First-principles data

With r2SCAN-D4//ωB97X-D3(BJ), we obtain for the gas-phase dissociative electron attachment e⁻ + HfCl4(py) → HfCl3(py)⁻ (rearranged) + Cl (py: pyridine) (remark: not checked against measurements) a thermochemical threshold energy at 0 K of 2.63 eV.
Calculations on the etch step (*O)2SiF2 + HCl(g) → (*O)SiClF2 + *OH (HCl breaking the Si-O back bond; once the site has reacted with 1 HF) on α-cristobalite SiO2(101) with 4.9 F per nm² (1.63 nm² cell) with RPBE//r2SCAN+rVV10 (remark: r2SCAN+rVV10 missed its lab check on barriers) yield an activation barrier (from the adsorbed state) of 1.53 eV, a transition-state energy (relative to the separated reactants) of 1.64 eV, a reverse barrier of 0.86 eV and an overall barrier (largest rise from any state to a later one) of 1.64 eV.
Calculations on the gas-phase ligand exchange Ir(MeCp)(chd) + AlH3 → IrH(chd) + AlH2(MeCp) (chd: 1,3-cyclohexadiene) with r2SCAN-D4//ωB97X-D3(BJ) (remark: not checked against measurements) yield a reaction enthalpy at 298 K of 139.6 kJ/mol.
With ωB97M-V/SMD//B3LYP-D4, we obtain for the aqueous cleavage of the Si-Si bond of Si(OH)-Si at a corner of a ten-atom cage cut from silicon and capped with H, as on a (111) face (a cluster model of silicon) by HF (associative pathway, 3 additional explicit waters, etchant concentration 1 mol/L) (remark: this method missed its lab check; rough, as its top isn't a saddle) a gas-phase electronic part of the Gibbs energy barrier at 25 °C of 63.2 kJ/mol, a continuum solvation part of the Gibbs energy barrier at 25 °C of -28.2 kJ/mol, a zero-point part of the Gibbs energy barrier at 25 °C of 1.6 kJ/mol, a thermal enthalpy part of the Gibbs energy barrier at 25 °C of 1.4 kJ/mol and an entropic (-TΔS) part of the Gibbs energy barrier at 25 °C of 48.8 kJ/mol.
With r2SCAN, we obtain for P substituting for Sc at the Σ5 (310)[001] symmetric tilt grain boundary in L12 Al3Sc (0.95 solute atoms per nm²) (remark: not checked against measurements) a segregation energy from the same sort of site in bulk Al3Sc (negative if bound) (most stable site) of -1.59 eV.
Calculations on the reaction O-H* + MoO2Cl2 → O-MoO2Cl* + HCl at a full inhibitor layer of butyltrihydroxysilane (bound by Si(nBu)(OH)3 + OH* → SiC4H11O3* + H2O; 3.6 per nm²), less one molecule per cell, on amorphous Al2O3 surface with an OH density of 7.2 nm⁻² (supercell area 1.11 nm², p_gas = 10 Pa) with transition-state theory on rev-vdW-DF2//r2SCAN+rVV10 (remark: not checked against measurements; an unconfirmed saddle; one patch of a glass that a learned potential made; the slab has a lower form; with estimated vibrations) yield a Arrhenius activation energy of the reaction from the adsorbed state (400 °C) of 0.24 eV, a log10 of the rate constant of the reaction from the adsorbed state in s⁻¹ (400 °C) of 11.4, a log10 of the reverse rate constant in s⁻¹ (400 °C) of 12.0 and a log10 of the reaction probability per collision (400 °C) of -0.8.
With transition-state theory with Eckart tunneling on PW6B95-D3(BJ)//ωB97X-D3(BJ), we obtain for the gas-phase addition MoO2F2 + N2H4 → MoO(NH2NH)(OH)F2 (remark: not checked against measurements; may be far slower at low pressure) a log10 of the rate constant in cm³ molecule⁻¹ s⁻¹ (100 °C, high-pressure limit) of -22.2, a log10 of the rate constant in cm³ molecule⁻¹ s⁻¹ (200 °C, high-pressure limit) of -20.8, a log10 of the rate constant in cm³ molecule⁻¹ s⁻¹ (300 °C, high-pressure limit) of -19.7 and a log10 of the rate constant in cm³ molecule⁻¹ s⁻¹ (400 °C, high-pressure limit) of -19.0.
Calculations on D513 Ni2Al3(11-20) under a thin melt-quenched TiN layer (layer coverage 44 nm⁻², mean over 2 configurations, surface supercell area 135 Å²) with LAK + Boltzmann transport (remark: the same calculation in r2SCAN missed its lab check on pure metals; a learned potential made the layer; so thin a layer can crystallize, which makes the result depend on the cell) yield a diffuseness 1 - p of electron scattering (share of drift momentum lost, 0 if specular) of 0.834, an added resistivity times thickness per surface of a thick film (averaged over current directions) of 26.36 μΩ cm nm, an added resistivity times thickness per surface of a thick film (current along [0001]) of 33.23 μΩ cm nm and an added resistivity times thickness per surface of a thick film (current along [1-100]) of 19.48 μΩ cm nm.